Simulation summary

- amorphous HfO2 bearing 6.7 fluorine atoms per square nanometer, Cl atom (bonded to Ti; Cl-Ti 2.19 Å) of intact adsorbed TiCl4, coverage 0.84 per nm²: r2SCAN on r2SCAN+rVV10 geometries (remark: one small patch, and a learned potential made the glass; the surface is metastable, as it has a lower form; a bond of the surface opens) ground-state Bader charge of Cl -0.48 e, Bader charge of Cl with the core hole (hole charge included) 0.10 e, ΔN_Bader of the adsorbate (core-hole state minus ground state, overestimates charge transfer) 0.21
- non-crystalline SiO2 carrying 4.1 OH per nm² of surface, Cl atom (in ClOV; bonded to V) of the adsorbed product of the step O-H* + O-VOCl2* → (O)2VOCl* + HCl (earlier: VOCl3 binds at O-H and loses Cl as HCl), coverage 0.69 per nm²: r2SCAN on r2SCAN+rVV10 geometries (remark: one small patch, and a learned potential made the glass; the surface is metastable, as it has a lower form; the product may have lower forms) ground-state Bader charge of Cl -0.45 e, Bader charge of Cl with the core hole (hole charge included) 0.16 e, ΔN_Bader of the adsorbate (core-hole state minus ground state, overestimates charge transfer) 0.31
- chlorine-passivated Si0.5Ge0.5(100)-2×1 surface (one Cl on each dimer atom), Cl atom (in Cl2MoO2; bonded to Mo; one of 2 alike) of reacted MoO2Cl2 (turned into Cl3MoO2 (with Cl from the slab, on Si)), coverage 0.82 per nm²: r2SCAN on r2SCAN+rVV10 geometries (remark: one random arrangement of the alloy; other products may be lower) ground-state Bader charge of Cl -0.44 e, range of initial-state Cl 2p3/2 core-level shifts among like atoms (max − min) 0.31 eV